[RPBE//r2SCAN+rVV10] bare InP(110), reaction Mg (adatom) + In (top layer) → Mg (top layer) + In (adatom) (incorporation of an adatom), 1.47 nm² surface cell (remark: not checked against measurements): incorporation energy ΔE (exothermic negative) = -0.69 eV